the gas-phase reaction Ca(NEt2)2 → Ca(NEt2) + NEt2 / ωB97M-V//PBE0-D3(BJ) (remark: not checked against measurements) / bond strength as the dissociation enthalpy at T = 298 K: 289.4 kJ/mol / free energy change ΔG for the reaction at 298 K, 1 bar: 236 kJ/mol / free energy change ΔG for the reaction at 500 K, 1 bar: 198 kJ/mol / free energy change ΔG for the reaction at 700 K, 1 bar: 160 kJ/mol